Computed values

[transition-state theory on r²SCAN+rVV10] amorphous SiO₂ surface bearing 4.1 OH per square nanometre, etch step (*O)2Si(OH)2 + HF(g) + HF(g) → (*O)SiF(OH)2 + *OH + HF(g) (HF breaking the Si-O back bond, with a second HF as the proton's relay), at a site where one Si atom starts bonded to O at 1.60, O at 1.63, O at 1.64, O at 1.64 Å, 1.45 nm² cell (remark: this method missed its lab check on barriers; a higher saddle may lie on the way; one patch of a glass that a learned potential made; one site of one small amorphous model; the surface is metastable, as it has a lower form): log10 of the rate constant (s⁻¹) from the adsorbed state at 25 °C = -10.5, log10 of the rate constant (s⁻¹) from the adsorbed state at 250 °C = -1.1, log10 of the rate constant (s⁻¹) from the adsorbed state at 600 °C = 3.8